First-principles data

compound	space group	system	theory	remark	result
Ba3CuAg	C2/m, no. 12	-	r2SCAN+rVV10	-	field gradient Vzz (Cu) -4.55 ×10²¹ V/m²; field gradient's asymmetry (Cu) 0.82; quadrupole coupling size (Cu) 24.2 MHz; highest NQR line (Cu) 13.4 MHz; field gradient Vzz (Ag) -4.50 ×10²¹ V/m²; field gradient's asymmetry (Ag) 0.29
Cu2Nb8O21	C2/m	-	r²SCAN	-	electron polaron mass 3.6 m_e
CoPt9In2	P4/mmm, no. 123	-	r2SCAN + SOC	-	magnetic anisotropy constant 0.26 MJ/m³; magnetic anisotropy energy 0.31 meV per magnetic atom
BaLa2Ru	R-3m, no. 166	-	r²SCAN	-	net moment 0.00 μB per atom
Mg2In3VS8	R-3m, no. 166	-	r2SCAN + SOC	-	magnetic anisotropy constant 0.0067 MJ/m³; magnetic anisotropy energy 0.013 meV per magnetic atom
LaMnFeGe2	I-4m2, no. 119	-	r2SCAN + SOC	-	magnetic anisotropy constant 0.30 MJ/m³; magnetic anisotropy energy 0.087 meV per magnetic atom
cubic spinel AgIn5S8	F-43m, no. 216	Mn substituting for In, site 16e at 0.63 0.63 0.63, in the growth that favours it most	r2SCAN with HSE06 band edges	-	formation energy with Fermi level in mid gap 0.15 eV
ZnBr2	I4_1/acd, no. 142	Cu interstitial defect	r2SCAN+rVV10 with HSE06 band edges	-	zero phonon line (hole capture at charge -1) 3.00 eV; emission peak if radiative (hole capture at charge -1) 2.14 eV
Nb2AuC	R-3m, no. 166	-	r²SCAN	-	quadrupole coupling size (Au) 397 MHz; highest NQR line (Au) 199 MHz; field gradient Vzz (C) -0.01 ×10²¹ V/m²
NbOF3	Cmcm, no. 63	W substituting for Nb, in the growth that favours it most	r2SCAN+rVV10 with HSE06 band edges	further charges may be stable	formation energy with Fermi level at valence band top (charge +1) -3.98 eV
V5S4	I4/m	-	r²SCAN	-	Curie Weiss temperature -2100 K
Ba6RuAg	P-31c, no. 163	-	r²SCAN	-	field gradient Vzz (Ba) -5.43 ×10²¹ V/m²; field gradient's asymmetry (Ba) 0.09; quadrupole coupling size (Ba) 31.0 MHz; highest NQR line (Ba) 15.5 MHz; field gradient Vzz (Ru) 0.13 ×10²¹ V/m²; field gradient's asymmetry (Ru) 0.00
rhombohedral LaAlO3	-	O vacancy defect complexed with a H interstitial defect	r²SCAN	-	metastable transition level above valence band (+3/+2) 2.68 eV
La2AgAu	Pmn2_1, no. 31	-	r²SCAN	-	field gradient Vzz (Au) -15.4 ×10²¹ V/m²; field gradient's asymmetry (Au) 0.66; quadrupole coupling size (Au) 203 MHz; highest NQR line (Au) 109 MHz
Cs3Ir2H9	P6_3/mmc, no. 194	193Ir Mössbauer parameters	r²SCAN	-	quadrupole splitting (Ir) -3.22 mm/s; field gradient Vzz (Ir) -20.9 ×10²¹ V/m²; field gradient's asymmetry (Ir) 0.00
Sc2Mg2Ag2AuTl	P-4m2, no. 115	197Au Mössbauer parameters	r²SCAN	-	quadrupole splitting (Au) -0.09 mm/s; field gradient Vzz (Au) -0.81 ×10²¹ V/m²; field gradient's asymmetry (Au) 0.00